Simulation summary

AlScO3 (space group P3m1) by r2SCAN => electron effective mass 0.47 electron masses